Computed values

According to HSE06, the Y_Hf–Ta_Hf center in baddeleyite-type hafnium oxide (lowest-energy structure taken separately for each charge) (remark: the supercell may bias an open shell's anisotropy; not checked against measurements) has a min eig(Pij), elastic dipole tensor, q = +1, EF − E_VBM = 0 (positive for expansion) of 3.6 eV, a middle principal elastic dipole moment at charge +1, Fermi level at VBM (sign convention: positive expands the crystal) of 5.3 eV and a largest principal elastic dipole component, q = +1, Fermi level referenced to and set at the VBM (positive sign for lattice dilation) of 5.9 eV.
At the PBEsol level, interstitial vanadium (V, which isn't a vacancy) in rhombohedral LaAlO3 (R-3c) (in the lowest form on its migration path) (remark: rough, as the host's stress is far from linear; a rival form or path lies close; the supercell may bias an open shell's anisotropy; not checked against measurements) shows a min eig(Pij), elastic dipole tensor, q = +2, EF − E_VBM = 0 (positive for expansion) of 15.8 eV, a middle principal elastic dipole moment at charge +2, Fermi level at VBM (sign convention: positive expands the crystal) of 20.5 eV and a largest principal elastic dipole component, q = +2, Fermi level referenced to and set at the VBM (positive sign for lattice dilation) of 32.5 eV.
At the DD-r2SCAN level, Al on Ge's site next to Si on Ge's site in rutile GeO2 (P42/mnm) (in its lowest form at each charge) (remark: the supercell may bias an open shell's anisotropy; not checked against measurements) shows a lowest eigenvalue of the elastic dipole tensor in charge state 0 (positive for lattice expansion) of -9.4 eV, an intermediate principal elastic dipole component, charge 0 (sign convention: positive = expansive) of -7.2 eV and a P1 in the 0 charge state (elastic dipole principal values ordered P1 ≥ P2 ≥ P3, positive for dilatation of the crystal) of -2.8 eV.
According to r2SCAN, the V_Mg–Ti_Mg center in magnesium oxide (#225) (lowest-energy structure taken separately for each charge) (remark: the supercell may bias an open shell's anisotropy; not checked against measurements) has a min eig(Pij), elastic dipole tensor, q = -2, EF − E_VBM = 0 (positive for expansion) of 6.5 eV, a middle principal elastic dipole moment at charge -2, Fermi level at VBM (sign convention: positive expands the crystal) of 7.5 eV and a largest principal elastic dipole component, q = -2, Fermi level referenced to and set at the VBM (positive sign for lattice dilation) of 9.7 eV.
At the DD-r2SCAN level, the Si_Ga–Li_Ga center in monoclinic gallium oxide (lowest-energy structure taken separately for each charge) (remark: the supercell may bias an open shell's anisotropy; not checked against measurements) shows a lowest eigenvalue of the elastic dipole tensor in charge state 0 (positive for lattice expansion) of -6.7 eV, an intermediate principal elastic dipole component, charge 0 (sign convention: positive = expansive) of -3.8 eV and a P1 in the 0 charge state (elastic dipole principal values ordered P1 ≥ P2 ≥ P3, positive for dilatation of the crystal) of -0.9 eV.
According to DD-r2SCAN, the Nᵢ–Ga_Al center in w-aluminum nitride (lowest-energy structure taken separately for each charge) (remark: not checked against measurements) has a min eig(Pij), elastic dipole tensor, q = +1, EF − E_VBM = 0 (positive for expansion) of 11.7 eV, a middle principal elastic dipole moment at charge +1, Fermi level at VBM (sign convention: positive expands the crystal) of 15.7 eV and a largest principal elastic dipole component, q = +1, Fermi level referenced to and set at the VBM (positive sign for lattice dilation) of 26.1 eV.
At the r2SCAN level, the V_O–N_O center in sinoite (disilicon dinitride oxide) (lowest-energy structure taken separately for each charge) (remark: not checked against measurements) shows a min eig(Pij), elastic dipole tensor, q = -1, EF − E_VBM = 0 (positive for expansion) of -7.9 eV, a middle principal elastic dipole moment at charge -1, Fermi level at VBM (sign convention: positive expands the crystal) of -4.1 eV and a largest principal elastic dipole component, q = -1, Fermi level referenced to and set at the VBM (positive sign for lattice dilation) of 0.2 eV.
According to PBEsol, the point defect Niᵢ in cubic yttrium oxide (#206) (lowest-energy state along the hop path) (remark: not checked against measurements) has a lowest eigenvalue of the elastic dipole tensor in charge state 0 (positive for lattice expansion) of 7.1 eV, an intermediate principal elastic dipole component, charge 0 (sign convention: positive = expansive) of 9.3 eV and a P1 in the 0 charge state (elastic dipole principal values ordered P1 ≥ P2 ≥ P3, positive for dilatation of the crystal) of 11.5 eV.
At the r2SCAN level, N on O's site next to a vacancy of O in HfSiO4 (I41/amd) (in its lowest form at each charge) (remark: the supercell may bias an open shell's anisotropy; not checked against measurements) shows a min eig(Pij), elastic dipole tensor, q = +2, EF − E_VBM = 0 (positive for expansion) of -3.9 eV, a middle principal elastic dipole moment at charge +2, Fermi level at VBM (sign convention: positive expands the crystal) of 3.7 eV and a largest principal elastic dipole component, q = +2, Fermi level referenced to and set at the VBM (positive sign for lattice dilation) of 17.9 eV.
According to HSE06, the Se_Si–Ga_Si center in diamond cubic silicon (#227) (lowest-energy structure taken separately for each charge) has a lowest eigenvalue of the elastic dipole tensor in charge state 0 (positive for lattice expansion) of 2.1 eV, an intermediate principal elastic dipole component, charge 0 (sign convention: positive = expansive) of 5.7 eV and a P1 in the 0 charge state (elastic dipole principal values ordered P1 ≥ P2 ≥ P3, positive for dilatation of the crystal) of 5.7 eV.
At the r2SCAN level, the Hᵢ–Ga_As center in zinc-blende gallium arsenide (#216) (lowest-energy structure taken separately for each charge) (remark: the spin is unsure) shows a min eig(Pij), elastic dipole tensor, q = +1, EF − E_VBM = 0 (positive for expansion) of -1.9 eV, a middle principal elastic dipole moment at charge +1, Fermi level at VBM (sign convention: positive expands the crystal) of 9.4 eV and a largest principal elastic dipole component, q = +1, Fermi level referenced to and set at the VBM (positive sign for lattice dilation) of 10.2 eV.
According to HSE06, the point defect Pd_Sn in rutile tin dioxide (#136) (lowest-energy structure taken separately for each charge) (remark: the supercell may bias an open shell's anisotropy; not checked against measurements) has a min eig(Pij), elastic dipole tensor, q = +1, EF − E_VBM = 0 (positive for expansion) of -7.6 eV, a middle principal elastic dipole moment at charge +1, Fermi level at VBM (sign convention: positive expands the crystal) of -4.8 eV and a largest principal elastic dipole component, q = +1, Fermi level referenced to and set at the VBM (positive sign for lattice dilation) of -2.5 eV.